First-principles data

Experimentally, GeO2 (P42/mnm) has a C12 of 188.2 GPa (rutile structure, 298 K), a Poisson's ratio of 0.26 (tetragonal) and a longitudinal speed of sound of 8.56 km/s (rutile, 293 K, Hill average of single-crystal elastic constants, ultrasonic pulse).
Q: What does DFT-HSE06 give for tetragonal GeO2 (remark: doubtful: two programs disagree under PBEsol)?
A: The second-order elastic constant C12 is 179.0 GPa, the Poisson's ratio (Voigt–Reuss–Hill average) is 0.251 and the longitudinal acoustic velocity (polycrystalline average) is 8.540 km s⁻¹.